First-principles data

Calculations on the F-Sr pair (F_O–Sr_La) in hexagonal lanthanum oxide (charge +1, spin 1/2, on the O site with 6 La at a mean 2.73 Å, about C1 symmetry, nucleus: La with 7 O at 2.31 to 2.83 Å, 2.83 Å from the atom with the most spin) with HSE06 (remark: a lower, rearranged state exists; the isotropic part lacks core polarization) yield a smallest-magnitude principal value of the HFC tensor A(¹³⁹La) of -12.0 MHz, an intermediate-magnitude principal value of the HFC tensor A(¹³⁹La) of -24.4 MHz and a ¹³⁹La A-tensor principal component (largest in magnitude) of -25.4 MHz.